Simulation summary

Pt2Mo-type VNi2 (Immm) was studied in r2SCAN, where its shear modulus of elasticity equals 95 GPa and its Young's modulus E equals 251 GPa.
hexagonal Au1 In1 Sc1 (P$\bar{6}$2c, no. 190) was studied in r2SCAN, where its shear modulus of elasticity equals 55 GPa and its Young's modulus E equals 139 GPa.
Within r2SCAN, orthorhombic Ir2 W1 (Immm, no. 71) is found to have a shear modulus of elasticity of 195 GPa and a Young's modulus E of 496 GPa.
InNb3O9 (P21/c) was studied in r2SCAN, where its shear modulus of elasticity equals 74 GPa and its Young's modulus E equals 182 GPa.